Simulation summary

With rev-vdW-DF2//r2SCAN+rVV10, we obtain for the reaction SiH3(g) + H* → SiH4(g) (abstraction by a radical) at a surface Si atom that is rebonded to a step on hydrogen-terminated Si(001)-2×1 surface with SB steps in the rebonded configuration (4.73 nm² cell) (remark: not checked against measurements) a reaction energy ΔE, separated reactants → separated products of -0.53 eV, an energy change from separated reactants to products still adsorbed on the surface of -0.78 eV and an energy required to desorb the gaseous product of 0.25 eV.
Calculations on the reaction cyclo[CH(CH2CH3)CH2CH2CH2CH2]* → cyclo[C(CH2CH3)CH2CH2CH2CH2]* + H* on Al-terminated Ni2Al3(10-11) with rev-vdW-DF2 (remark: not checked against measurements) yield a surface reaction energy ΔE, each adsorbate in its own cell of -0.24 eV.
With rev-vdW-DF2, we obtain for the reaction Al(hfac)(CH3)* → Al(hfac)* + CH3* on Al/Cu-terminated θ-CuAl2(101) (hfac: hexafluoroacetylacetonate) (remark: this method puts whole depositions too far uphill) a surface reaction energy ΔE, each adsorbate in its own cell of 0.58 eV.
Calculations on the reaction H2* + Cl* → HCl* + H* on Al/Co-terminated CoAl(110) precovered with 7.7 Cl per nm² (0.91 nm² cell) with optB88-vdW//rev-vdW-DF2 (remark: not checked against measurements; it may split as it lands) yield a surface reaction energy ΔE, each adsorbate in its own cell of 0.37 eV.
Calculations on the reaction Ge-Se + NH3 → Ge-NH2 + H-Se of one molecule with one Ge-Se bond in vitreous GeSe2 (at one 2.4 Å bond picked as typical, with the attacked Ge bonded to 4 Se, and the leaving Se to 2 Ge at an angle of 101° to the bond) with r2SCAN+rVV10 (remark: this method missed its lab check on reaction energies; a learned potential made the glass) yield a reaction energy relative to the gas-phase molecule and the pristine glass (negative = exothermic) of 0.91 eV.
With RPBE//rev-vdW-DF2, we obtain for the reaction Si3H8* → SiH3SiH2* + SiH3* on Ni/Si-terminated NiSi(111) precovered with 1.9 (EtCp) per nm² (1.54 nm² cell) (remark: not checked against measurements) a surface reaction energy ΔE, each adsorbate in its own cell of -1.74 eV.
Calculations on the elementary step H2O* + F* → HF* + OH* on Pt(111) with r2SCAN+rVV10//rev-vdW-DF2 (remark: not checked against measurements) yield a surface reaction energy ΔE, each adsorbate in its own cell of 0.15 eV.
Calculations on the reaction N2H4* + Cl* → NH2NH* + HCl* on Ru(0001) precovered with 5.9 Cl per nm² (1.02 nm² cell) with rev-vdW-DF2 (remark: not checked against measurements) yield a surface reaction energy ΔE, each adsorbate in its own cell of 0.96 eV.
Calculations on the etch step *TiCl + HCl(g) → *TiCl-Cl + H (on 1 O) (HCl splitting its H-Cl bond; once the site has reacted with 1 HCl) on (001)-oriented tetragonal SrTiO3 with a clean TiO2-terminated surface (1.21 nm² cell) with RPBE//r2SCAN+rVV10 (remark: not checked against measurements; other bonds change too; the product isn't quite the equation's) yield an E(product) − E(separated reactants) of -1.06 eV.
Calculations on CH3Cl(a) → CH3(a) + Cl(a) on the Cu(111) facet with optB88-vdW//rev-vdW-DF2 (remark: not checked against measurements) yield a surface reaction energy ΔE, each adsorbate in its own cell of -0.73 eV.
With RPBE//rev-vdW-DF2, we obtain for the reaction Ru(C6H6)(chd)* → Ru(cyclo[CCHCHCHCHCH])(chd)* + H* on Al/Ru-terminated RuAl(110) (chd: 1,3-cyclohexadiene) (remark: this method puts whole depositions too far uphill; an adsorbate's ring lies on the surface, and has nearly left its metal) a surface reaction energy ΔE, each adsorbate in its own cell of -1.54 eV.
With optB88-vdW//rev-vdW-DF2, we obtain for the reaction CH3CH2OH* → CH3CHOH* + H* on Rh(111) precovered with 9.9 F per nm² (1.01 nm² cell) (remark: not checked against measurements; includes a transfer of charge that depends on the cell, and is probably overstated) a surface reaction energy ΔE, each adsorbate in its own cell of -0.25 eV.